Simulation summary

Sc10Sb3As3 (P-62m), arsenic-site tin, 1 in 6 by r²SCAN → substitution energy E_sub 1.09 eV
La4RhPtTe2 (P2/m), neutral La vacancy (next to 2 Pt, 1 Rh and 3 Te), 32-atom cell by r²SCAN → mean density of states in a window of roughly ±0.4 eV centred on EF 0.601 states/eV per atom
TiNb3C2N2 (I4/mmm) by PBEsol → mean density of states in a window of roughly ±0.2 eV centred on EF 0.394 states/eV per atom, Hill shear modulus 198.2 GPa, Hill Young's modulus EH 492.6 GPa, second-order elastic constant C11 697.2 GPa, second-order elastic constant C12 132.3 GPa, second-order elastic constant C13 128.9 GPa
Rh2Pd7 (P-31m), neutral antisite rhodium on the palladium sublattice (next to 6 Pd and 6 Rh), 27-atom cell by HISS → mean density of states in a window of roughly ±0.4 eV centred on EF 1.054 states/eV per atom
SrNiAs2 (Cmcm), (100) surface, 8.7 Å film by HSE06 → work function Φ 3.54 eV
Hf6In2N (P-3m1) by rVV10 → mean density of states in a window of roughly ±0.4 eV centred on EF 0.875 states/eV per atom
PtPd2Ni5Si4 (Pm), silicon-site arsenic (next to 5 Ni, 2 Pd and 2 Pt), 1 in 8 by r²SCAN → substitution energy E_sub 1.04 eV
NiCu7Zn4 (P-1) by PBEsol → mean density of states in a window of roughly ±0.4 eV centred on EF 0.336 states/eV per atom